Simulation summary

compound & symmetry & system & theory & remark & highest-frequency Γ mode without LO–TO splitting [cm⁻¹] \\
\hline
ordered Ga$_{0.75}$Al$_{0.25}$N & R3m & -1.6% uniaxial strain along [11-20] & GFN1-xTB (tight binding) & without LO-TO splitting & 529 \\
Li$_{2}$AgBiBr$_{6}$ (lithium silver bismuth bromide) & R3 & +3% biaxial strain in the (0001) plane, other dimensions held & GGA-PBEsol & without LO-TO splitting & 205 \\
AlInAsBi & Pmm2 & - & HSE & without LO-TO splitting & 318 \\
Hf$_{2}$GaO (hafnium gallium oxide) & R3m & - & r²SCAN & without LO-TO splitting & 444 \\
CsKLiSb (cesium potassium lithium antimonide) & R3m & - & GGA-PBEsol & without LO-TO splitting & 255 \\
Mo$_{2}$PdSi$_{3}$ (molybdenum palladium silicide) & Amm2 & on the lattice of Mo2GeSi3 & GGA-PBEsol & without LO-TO splitting & 344 \\
intermetallic Sc$_{3}$Ru$_{2}$Tl & P4/mmm & - & SG4 & without LO-TO splitting & 311 \\
intermetallic La$_{4}$Lu & R-3m & at 2 GPa & r²SCAN & without LO-TO splitting & 93 \\